Computed values

With PBE0-D3(BJ)//ωB97X-D3(BJ), we obtain for the gas-phase ligand exchange Ru(acac)2(CO)2 + Al(CH3)2Cl → Ru(acac)Cl(CO)2 + Al(acac)(CH3)2 (acac: acetylacetonate) (remark: not checked against measurements) a reaction enthalpy at 298 K of -35.3 kJ/mol. With ωB97M-V/SMD//B3LYP-D4 with no outer waters, we obtain for the aqueous conversion of [Ba(C2H5O7P2)(H2O)6]⁻ (distorted dodecahedral, singlet, ligand bound by 2 phosphoryl O, protonated at alcohol O and phosphoryl O) to [Ba(C2H5O7P2)(H2O)5]⁻ (dodecahedral, singlet, ligand bound by 3 phosphoryl O, protonated at alcohol O and phosphoryl O) (balanced by liquid water; ligand, in any protonation state: 1-hydroxyethane-1,1-diphosphonate) (remark: not checked against measurements) a standard Gibbs energy change at 25 °C of -7.7 kJ/mol. Calculations on the reaction O-H* + Al2Cl6 → O-Al2Cl5* + HCl (first ligand exchange) on hydroxylated α-Al₂O₃(0001) (15.3 bridging OH nm⁻²) (slab area 1.37 nm² per cell) with r2SCAN+rVV10 (remark: a bond of the adsorbed molecule has already changed) yield a zero-point correction to the adsorption energy before reaction of 0.05 eV. Calculations on Hf substituting for Ta in amorphous TaB₂ (mean of the per-site values) with r2SCAN meta-GGA (remark: a learned potential made the glass) yield a Bader charge of Hf of 1.68 e, a Bader volume of Hf of 11.6 Å³, a magnetic moment of Hf of 0 μB and a distance from Hf to its nearest atom of 2.28 Å. With HSE06 on r2SCAN geometries, we obtain for a Zn atom (bonded to 4 O; 3.62 Å from the defect) at two interstitial H from a split H2 (charge 0; as one H on metal and a hydroxyl; the metals nearest to either H are Zn at 1.6 Å, In at 2.7 Å, In at 2.8 Å, Zn at 2.8 Å and In at 3.1 Å) in amorphous 2:1:2 indium-gallium-zinc oxide (remark: such values missed their lab check; a learned potential made the glass) a quadrupole coupling C_Q of ⁶⁷Zn of -21.1 MHz. Calculations on a pair made of a Be dopant on an Al site and a Si dopant on an Al site (Be_{Al}–Si_{Al}) in wurtzite AlN (most favourable atomic arrangement for each defect charge) with DD-r2SCAN (remark: not checked against measurements) yield a lowest principal value of the elastic dipole (positive if it expands the crystal) (charge +1, Fermi level at the valence band top) of -11.9 eV, a middle principal value of the elastic dipole (positive if it expands the crystal) (charge +1, Fermi level at the valence band top) of -11.9 eV and a highest principal value of the elastic dipole (positive if it expands the crystal) (charge +1, Fermi level at the valence band top) of 2.3 eV. With r2SCAN meta-GGA, we obtain for Ta substituting for Hf in amorphous Hf₄₁Si₁₁N₄₈ (mean of the per-site values) (remark: not checked against measurements; a learned potential made the glass) a substitution energy (against bulk Ta and bulk Hf) of 1.47 eV. Calculations on a missing Ge atom (v_{Ge}) in hexagonal GeO₂ (total magnetic moment 0 μB for q = 0 and 1 μB for q = -1, metastable configuration at q = -1) with DD-r2SCAN (remark: one charge is never the lowest (negative U); such values missed their lab check) yield a vertical photoionization energy (electron release from charge -1) of 3.46 eV and a vertical emission energy if radiative (hole capture at charge -1) of 4.37 eV. With HSE06 hybrid DFT, we obtain for the B interstitial (Bᵢ) in ordered AlSb₀.₇₅As₀.₂₅ in P4̄3m (alloy with ordered site occupancies) (remark: a lower state may be missing; a charge may not be stable; this method missed its lab check on levels) an emission width at 300 K (hole capture at charge 0) of 0.37 eV. With RPA@PBEsol//r2SCAN+rVV10, we obtain for the reaction 1/2 Cl2(g) → Cl(surface) on clean GaN(101̄0) surface after uptake of 8.1 Cl atoms/nm² (0.99 nm^2 surface supercell) (remark: not checked against measurements; a rebuilt layer, which a real surface needn't reach) a mean reaction energy (from zero up to this coverage) of -1.46 eV. With r2SCAN meta-GGA, we obtain for Cd on Mo's site in Mo3Si in Pm-3n (remark: not checked against measurements) a solution energy (against bulk Cd and bulk Mo) of 3.43 eV. Calculations on the reaction Pt(CH2CHCH2)2* → Pt(CH2CHCH2)* + CH2CHCH2* on Si-terminated PtSi(011) (axes b < a < c) precovered with 3.8 CH3 per nm² (1.58 nm² cell) with harmonic transition-state theory on optB88-vdW//rev-vdW-DF2 (remark: the same calculation in rev-vdW-DF2 missed its lab check on clean surfaces' barriers; the layer rearranges into a higher form than its reference, and a lower one may exist; only an estimate, as no saddle converged; may be too fast, as any rise to the separated fragments isn't counted) yield a log10 of the forward rate constant in s⁻¹ (200 °C) of 10.3, a log10 of the forward rate constant in s⁻¹ (300 °C) of 10.9, a log10 of the forward rate constant in s⁻¹ (400 °C) of 11.3 and a log10 of the reaction probability per collision from the gas (300 °C, if the layer doesn't block it) of 0.0. Calculations on the band of the rock of CH3 bonded to Si (the higher in wavenumber of 2 such; 2 modes per cell) at the reacting site after the step SiMe3(NMe2) → SiMe3* + NMe2* on bare (0001) surface of hexagonal La₂O₃ (supercell cross-section 1.2 nm²) with r2SCAN+rVV10 (remark: such values missed their lab check in r2SCAN+rVV10; the product may have lower forms) yield a harmonic wavenumber (intensity-weighted mean) of 850 cm-1 and a harmonic wavenumber with D in place of H of 734 cm-1. Calculations on SiH₃SiH₂* on Si-terminated tetragonal WSi₂(112) with F* preadsorbed at 14.5 nm⁻² (cell cross-section 1.24 nm^2) with rev-vdW-DF2 (remark: the surface itself rearranges; the layer rearranges into a higher form than its reference, and a lower one may exist; the layer has a lower arrangement that the search missed; may include a further rebuilding of the surface) yield a net Bader charge on the adsorbate of 0.33 e, a work function change on adsorption of -0.32 eV and a highest harmonic wavenumber of the adsorbate of 2201 cm-1. With rev-vdW-DF2 with HSE06 band edges, we obtain for Be on Zn's site in ZnTe in F-43m (with the pure elements as reservoirs) (remark: not checked against measurements) a formation energy with Fermi level in mid gap of 0.14 eV and a most stable charge with Fermi level in mid gap of 0.00 e. Calculations on the bcc-W Σ17(530)[001] STGB (solute: B) (interstitial site, solute coverage 3.42 atoms/nm²) with PBEsol + spin-orbit coupling + Landauer transport (remark: the same calculation in r2SCAN missed its lab check on pure metals' clean boundaries; the solute changed the boundary's structure; the functionals differ widely on the added resistance; may not be converged) yield a specific resistance added to the clean boundary's of 0.020 fΩ m², a specific resistance of 1.64 fΩ m², a mean electron reflection probability of 56.2 % and a Landauer conductance per area of 0.3426 ×10¹⁵ S/m².